First-principles data

Calculations on the Zn₂MgN₂(112̄0) surface in P3̄m1, #164 (5.0 Å thick film) with DFT-r2SCAN yield a surface energy of 1.94 J/m².